First-principles data

| crystal | case | theory | remark | energy relative to the wurtzite film [meV per formula unit] |
|---|---|---|---|---|
| planar-constrained hexagonal h-AlN with 16.7% of the cations replaced by Ca and 16.7% by Si | clamped to the wurtzite phase's (0001) plane at -1% biaxial strain, one quasi-random Al32Ca8Si8N48 cell | PBEsol | not checked against measurements | 497.5 |
| planar-constrained hexagonal h-AlN with 16.7% of the cations replaced by Zn and 16.7% by Zr | clamped to the wurtzite phase's (0001) plane at 0% biaxial strain, one quasi-random Al32Zn8Zr8N48 cell | LDA | not checked against measurements | 282.8 |
| layered hexagonal phase of AlN with an yttrium cation fraction of 33.3%, constrained to stay flat | clamped to the wurtzite phase's (0001) plane at -3% biaxial strain, one quasi-random Al32Y16N48 cell | r2SCAN+rVV10 | not checked against measurements | 478.4 |
| planar-constrained hexagonal h-AlN with 8.33% of the cations replaced by Mg and 8.33% by Si | clamped to the wurtzite phase's (0001) plane at -2% biaxial strain, one quasi-random Al40Mg4Si4N48 cell | r2SCAN | not checked against measurements | 583.1 |